Crystal & Symmetry & Case & Functional & Remark & Result \\
\hline
reaction Si2Cl6* → 2 SiCl3* on Si/Ti-terminated C54-TiSi2(131) (axes a < b < c) & - & - & optB88-vdW//rev-vdW-DF2 & the same calculation in rev-vdW-DF2 missed its lab check; the path may rise further; only an estimate, as no saddle converged & activation barrier from the adsorbed reactant 0.44 eV; energy of the transition state relative to the gas-phase reactant -0.86 eV \\
bare Pt(111) slab & - & C atom (in C2H4; bonded to 2 H and C, and to Pt of the surface; one of 2 alike) of the adsorbed product of the step Et* → CH2=CH2* + H* (earlier: Et is adsorbed alone), adsorbate coverage of 0.94 per nm² & PBEsol ΔSCF on r2SCAN+rVV10 geometries & the program warned about the relaxation's electronic state; the product may have lower forms & core-level C 1s binding energy (from the Fermi level, calibrated to one measured line) 283.40 eV \\
amorphous ternary oxide containing indium and gallium in a mole ratio of 3 to 1 & - & In atom (bonded to 5 O at 2.01 to 2.24 Å), melt-quench model no. 7, without defects & HSE06 on r2SCAN geometries & such values missed their lab check, which had only other elements; a learned potential made the glass; the sign means little, as η is near 1 & quadrupole coupling C_Q of ¹¹⁵In 277 MHz \\
diamond cubic Si & Fd-3m & In on Si's site next to Se on Si's site, net spin 0 μB at charge +1 and 1 μB at charge 0 & HISS & - & mass-weighted displacement ΔQ between the charge states (+1/0) 1.21 amu^½ Å; largest displacement of an atom between the charge states (+1/0) 0.08 Å \\
4H-SiC & - & F–S complex ($\mathrm{F_{i}}$–$\mathrm{S_{C}}$), 4H polytype, charge 0, spin 1/2, on the hexagonal site of C, about Cs symmetry, nucleus: F with 3 Si at 1.88 to 1.95 Å, part of the defect, 4.38 Å from the atom with the most spin & DD-PBE0 on HSE06 geometries & probably depends on the cell's size; a mean over unlike nuclei or directions & isotropic ¹⁹F hyperfine coupling a 3.36 MHz; axial ¹⁹F hyperfine coupling b (A∥ = a + 2b) 2.91 MHz; net spin on the atom (in its Voronoi cell) 0.004 electrons \\
the reaction Ru(tmm)(CO)3* → Ru(CH2C(CH)CH2)(CO)3* + H* on Ru(10-15) precovered with 2.4 tmm per nm² & - & 1.69 nm² cell, tmm: trimethylenemethane & harmonic transition-state theory on r2SCAN+rVV10//rev-vdW-DF2 & the same calculation in rev-vdW-DF2 missed its lab check on clean surfaces' barriers; a ligand is bound by another atom than usual; the barrier may be far too high, as the path may not begin at the reactant's lowest pose; may be too fast, as any rise to the separated fragments isn't counted & log10 of the forward rate constant in s⁻¹ (200 °C) 7.8; log10 of the forward rate constant in s⁻¹ (300 °C) 9.0; log10 of the forward rate constant in s⁻¹ (400 °C) 9.9 \\
CH$_{3}$OH adsorbed on Rh(111) precovered with 2.5 Me-amd per nm² & - & 1.57 nm² cell, Me-amd: N,N'-dimethylacetamidinate & rev-vdW-DF2 & this method missed its lab check on clean surfaces & adsorption energy (negative if bound) -0.74 eV \\
Al2SbAs & P-4m2 & Ag on Al's site, an ordered alloy & r2SCAN+rVV10 & this charge state isn't settled & Bader charge of the Ag atom (defect charge 0) -0.01 e \\
monoclinic HfO$_{2}$ & - & W–Ba complex ($\mathrm{W_{Hf}}$–$\mathrm{Ba_{Hf}}$), lowest-energy configuration for each charge state & DFT-r2SCAN & not checked against measurements & relaxation volume (charge -2, Fermi level at the valence band top) 21.1 Å³; relaxation volume (charge -2, Fermi level at the conduction band bottom) 19.3 Å³ \\
Al1 As1 & - & antisite Al on the As sublattice ($\mathrm{Al_{As}}$), charge +4, atom: Al with 3 As at 2.63 Å and 6 Al at 2.85 to 3.24 Å, part of the defect & r2SCAN ΔSCF & such values missed their lab check, which had only other elements; one k-point can split like atoms by about 0.3 eV & core-level Al 2p binding-energy shift (relative to the perfect crystal) 1.92 eV; initial-state part of the Al 2p shift (relative to the perfect crystal) 2.16 eV; final-state (screening) part of the Al 2p shift (relative to the perfect crystal) -0.24 eV \\
t-ZrO$_{2}$ (110) slab in vacuum (P42/nmc, 6 cation layers) & - & nitrogen incorporated at both surfaces, 1 × (2 N replacing 3 O) per side in each 26 Å² surface cell, axes of the 3.6 × 3.6 × 5.2 Å cell & HSE06 on r2SCAN+rVV10 geometries & not checked against measurements; it may have no barrier to the lower form; only metastable & magnitude of the difference between its faces' vacuum levels 0.01 eV \\
breaking of the Cd-S bond in a cluster model of CdS, Cd(OH)(H$_{2}$O)$_{2}$-SH, on reaction with H$_{3}$PO$_{4}$ in the aqueous phase & - & extra explicit H2O: 3, etchant: 1 mol/L, pathway: direct, no adduct & ωB97M-V/SMD//B3LYP-D4 & this method missed its lab check; the metal has fewer neighbors than in many solids, so may react far more easily than its film; the metal may hold too few waters; ωB97M-V's barriers on metals are below measured ones & Gibbs energy barrier at 25 °C (largest rise from the reactants or any minimum reached first, even off the path) 48.4 kJ/mol; log10 of the Eyring rate per bond in s⁻¹ (25 °C, 1 mol/L of etchant) 4.3 \\
an O vacancy near the interface of amorphous ZrO2 on amorphous SiO2 & - & 5.6 Å into the amorphous SiO2 from interface 2, at a site bonded to 2 Si & TASK & one site in one model; includes a wider rearrangement of the stack; not converged with the cell's size; the same calculation in HSE06 missed its lab check & effective correlation energy U (charge +1) -0.41 eV \\
ZrF$_{4}$ in amorphous form & - & reaction Zr* + 4 F* + 2 pyridine(g) → Zr vacancy + ZrF4(py)2(g) (py = pyridine) at a top Zr atom (originally bonded to 6 F), in-plane supercell area: 1.39 nm2 & RPBE//r2SCAN+rVV10 & not checked against measurements; one site of one small amorphous model & overall reaction energy per atom removed 0.26 eV \\
amorphous In-Zn oxide (In:Zn = 2:1) & - & O atom (bonded to 4 In at 2.13 to 2.41 Å) (the lower in coupling of 2 such), defect-free, quenched sample 7 & DFT-r2SCAN & such values missed their lab check; a learned potential made the glass & quadrupole coupling C_Q of ¹⁷O 1.14 MHz; field-gradient asymmetry η 0.45 \\
hydroxylated α-Al2O3(0001), with 15.3 bridging OH per nm² & - & C atom (in C2H5Al; bonded to 2 H and Al) of the adsorbed product of the step O-AlMe2* + O → O-AlMe(CH2)* + OH (earlier: AlMe3 monomer binds at O-H and loses Me as CH4), coverage 0.73 per nm² & r2SCAN+rVV10 & the product may have lower forms & bond length C-H 1.09 Å; bond length C-Al 1.98 Å; height above the adsorbate-free surface's top heavy atom 2.5 Å \\